[r2SCAN] In3RhCa2 (10-10) surface (P63/mmc), 10.2 Å thick: work function Φ = 3.19 eV
[PET-OMat-S (machine-learned potential)] Ag4BaAs2 (P42/mnm), Si_{As} defect, sublattice concentration 1/8: energy of substitution = 0.80 eV
[PBEsol] monoclinic tungsten diphosphide (010) surface, 7.9 Å thick: E_surf = 2.08 J/m2
[PBEsol] LaIr4Ge6 (I-42m), (001) surface, 8.9 Å film: density of states N(E) averaged over approximately EF ± 0.2 eV = 0.427 states/eV per atom
[r2SCAN] copper molybdate (110) surface (Cmcm), 9.6 Å thick: mean NN distance = 1.761 Å, height difference between the highest and lowest nuclei in the film = 8.023 Å, shortest interatomic distance = 1.736 Å
[PBEsol] Sn7Ti10 (10-11) surface (P-31m), 8.7 Å thick: E_surf = 1.55 J/m2
[HSE06] AgPt (010) surface (Pmmn), 9.4 Å thick (remark: doubtful: the cells may differ in a second way, such as a distortion that only some of them made, so their differences needn't come from the stated change): density of states N(E) averaged over approximately EF ± 0.2 eV = 0.404 states/eV per atom
[HSE06] Mg2Pb5S5Se2 (Cm), neutral S vacancy (site 3 of 5), 42-atom cell: average nearest-neighbor outward relaxation at the defect site = -0.090 Å, maximum atomic displacement in the host lattice = 0.098 Å
[MACE-MPA-0 (machine-learned potential)] RhRu3La2Si2P2 (C2): mean atomic volume = 17.3 Å³ per atom
[PBEsol] AgPdMgSr (11-20) surface (R3m), 4.6 Å thick (remark: doubtful): work function Φ = 3.54 eV
[MACE-MPA-0 (machine-learned potential)] Cd3MgTe4 (I-42m), neutral O_{i} defect, 40-atom cell, μi = μi(pure element): E_f = -0.80 eV
[r2SCAN+SOC] epsilon-Fe2N-type ditungsten carbide, Na_{W} defect, sublattice concentration 1/18: density of states N(E) averaged over approximately EF ± 0.4 eV = 0.438 states/eV per atom
[HSE06] BiTaTi2, film, in (110) orientation,, about 12 Å thick, with phosphorus in place of the outermost bismuth: density of states N(E) averaged over approximately EF ± 0.2 eV = 0.571 states/eV per atom
[vdW-DF2] SnAuAg7 (Imm2): mean atomic volume = 21.2 Å³ per atom
[PBEsol] La2AsSe (Pmmn), Ge substituting for As, 1 in 8: density of states N(E) averaged over approximately EF ± 0.4 eV = 0.376 states/eV per atom
[PBEsol] CdHg5Te6 (P31m): G_VRH = 13.56 GPa, polycrystalline Young's modulus (Hill) = 36.69 GPa, max. Γ phonon freq. (computed cell) = 147.9 1/cm, mixing enthalpy with respect to P63mc CdTe and P63mc HgTe = 2.055 meV atom⁻¹, Poisson's ratio νH in the Hill approximation = 0.352, polycrystalline P-wave velocity = 2.812 km s⁻¹
[r2SCAN] CuPd2Mg (P4/mmm): lattice parameter a = 4.192 Å, lattice constant c = 3.238 Å
[BEEF-vdW] SnMg7 (100) surface (I4/mmm), 6.7 Å thick: density of states N(E) averaged over approximately EF ± 0.2 eV = 0.536 states/eV per atom
[LDA+SOC] Ag2CaS2 (11-20) surface (P-3m1), 10.3 Å thick: E_surf = 0.80 J/m2
[HSE06] chalcopyrite ZnGeAs2 (I-42d), Be substituting for Zn, 1 in 8 (remark: doubtful: it includes the strain energy of another functional's geometry): energy of substitution = 0.12 eV
[SevenNet-l3i5 (machine-learned potential)] Lu8O8H7F (R3m): mean atomic volume = 11.9 Å³ per atom
[TASK] NbW2S5Te, neutral W vacancy (next to 4 S and 2 Te) in a sheet, 27-atom cell: density of states N(E) averaged over approximately EF ± 0.4 eV = 0.350 states/eV per atom
[HSE06] In2PAs (P4/mmm): calculated band gap = 0.00 eV
[r2SCAN] CuLuAs2 (P4/nmm): mean atomic volume = 17.9 Å³ per atom